First-principles data

1. Ba3ZnIn [Cmcm, #63], (0 1 0) surface: r2SCAN (remark: on (010), N next to Ba, H to Ba and In) r2SCAN E_act for NH3_ads dissociation 0.87 eV, ΔE‡_diss from NH3(g) (r²SCAN) 0.36 eV, r²SCAN co-adsorption energy of adjacent NH3 fragments -1.10 eV, NH3 dissociation TS energy (r2SCAN) 0.363 eV
2. Nd5AsS4 [I4/mmm], (001) surface: r2SCAN (remark: on the second side of (001), next to Nd) r2SCAN E_act for NH3_ads dissociation 1.69 eV, ΔE‡_diss from NH3(g) (r²SCAN) 0.99 eV, r²SCAN co-adsorption energy of adjacent NH3 fragments -0.41 eV, NH3 dissociation TS energy (r2SCAN) 0.986 eV
3. Ti2ZnN [Cmcm, #63], (1 5 0) surface: r2SCAN (remark: on (150), next to Ti) r2SCAN E_act for NH3_ads dissociation 0.96 eV, NH3 dissociation TS energy (r2SCAN) -0.212 eV, r²SCAN co-adsorption energy of adjacent NH3 fragments -1.51 eV
4. LaMnSi [P4/nmm, #129], (0 0 1) surface: r2SCAN (remark: on (001), N next to La, H to La and Si) r2SCAN E_act for NH3_ads dissociation 0.89 eV, ΔE‡_diss from NH3(g) (r²SCAN) 0.20 eV, NH3 dissociation TS energy (r2SCAN) 0.195 eV
5. ThHg3 [P63/mmc], (10-10) surface: r2SCAN (remark: on (10−10), N next to Th, H to Hg and Th) r2SCAN E_act for NH3_ads dissociation 1.26 eV, ΔE‡_diss from NH3(g) (r²SCAN) 0.41 eV, r²SCAN co-adsorption energy of adjacent NH3 fragments -0.26 eV, NH3 dissociation TS energy (r2SCAN) 0.412 eV
6. Sc2Ge3 [Immm, #71], (0 1 1) surface: r2SCAN (remark: on (011), N next to Sc, H to Ge and Sc) r2SCAN E_act for NH3_ads dissociation 1.04 eV, ΔE‡_diss from NH3(g) (r²SCAN) 0.01 eV, r²SCAN co-adsorption energy of adjacent NH3 fragments -0.82 eV, NH3 dissociation TS energy (r2SCAN) 0.008 eV
7. EuCu4P3 [P4/mmm], (102) surface: r2SCAN (remark: on (102), N next to Eu, H to Eu and P) r2SCAN E_act for NH3_ads dissociation 1.41 eV, ΔE‡_diss from NH3(g) (r²SCAN) 0.59 eV, NH3 dissociation TS energy (r2SCAN) 0.589 eV
8. Y3P2Te [P-3m1, #164], (10-12) surface: r2SCAN (remark: on (10−12), N next to Y, H to P and Y) r2SCAN E_act for NH3_ads dissociation 1.32 eV, ΔE‡_diss from NH3(g) (r²SCAN) 0.26 eV, r²SCAN co-adsorption energy of adjacent NH3 fragments 0.04 eV, NH3 dissociation TS energy (r2SCAN) 0.257 eV
9. CaCu6Ga6 [Immm, #71], (0 1 0) surface: r2SCAN (remark: on the Ga side of (010), N next to Ga, H to Cu) r2SCAN E_act for NH3_ads dissociation 1.42 eV, ΔE‡_diss from NH3(g) (r²SCAN) 0.61 eV, r²SCAN co-adsorption energy of adjacent NH3 fragments -0.32 eV, NH3 dissociation TS energy (r2SCAN) 0.609 eV
10. ZnSc6S4 [Cmcm, #63], (1 3 0) surface: r2SCAN (remark: on (130), next to Sc) r2SCAN E_act for NH3_ads dissociation 0.52 eV, NH3 dissociation TS energy (r2SCAN) -0.494 eV
11. BaCuGa [P213, #198], (1 1 0) surface: r2SCAN (remark: on (110), N next to Ba, H to Ba and Ga) r2SCAN E_act for NH3_ads dissociation 0.81 eV, ΔE‡_diss from NH3(g) (r²SCAN) 0.16 eV, r²SCAN co-adsorption energy of adjacent NH3 fragments -1.13 eV, NH3 dissociation TS energy (r2SCAN) 0.162 eV
12. BaSrSb3 [Pnna, #52], (1 0 1) surface: r2SCAN (remark: on (101), N next to Ba and Sr, H to Sb and Sr) r2SCAN E_act for NH3_ads dissociation 1.27 eV, ΔE‡_diss from NH3(g) (r²SCAN) 0.44 eV, NH3 dissociation TS energy (r2SCAN) 0.444 eV
13. La3Ni3Si7 [Amm2, #38], (1 1 5) surface: r2SCAN (remark: on the first side of (115), N next to La, H to La and Si) r2SCAN E_act for NH3_ads dissociation 0.97 eV, ΔE‡_diss from NH3(g) (r²SCAN) 0.11 eV, NH3 dissociation TS energy (r2SCAN) 0.114 eV
14. Tb3Dy2S6 [C2/m, #12], (1 0 -1) surface: r2SCAN (remark: on (10−1), next to Tb) r2SCAN E_act for NH3_ads dissociation 1.93 eV, ΔE‡_diss from NH3(g) (r²SCAN) 0.95 eV, r²SCAN co-adsorption energy of adjacent NH3 fragments -0.40 eV, NH3 dissociation TS energy (r2SCAN) 0.946 eV
15. Sr2AgGe2 [C2/m, #12], (2 0 -1) surface: r2SCAN (remark: on (20−1), N next to Sr, H to Ge and Sr) r2SCAN E_act for NH3_ads dissociation 0.90 eV, ΔE‡_diss from NH3(g) (r²SCAN) 0.15 eV, r²SCAN co-adsorption energy of adjacent NH3 fragments -0.71 eV, NH3 dissociation TS energy (r2SCAN) 0.147 eV
16. Er3Sb2Se [Immm, #71], (0 1 0) surface: r2SCAN (remark: on (010), N next to Er, H to Er and Sb) r2SCAN E_act for NH3_ads dissociation 1.63 eV, ΔE‡_diss from NH3(g) (r²SCAN) 0.54 eV, NH3 dissociation TS energy (r2SCAN) 0.536 eV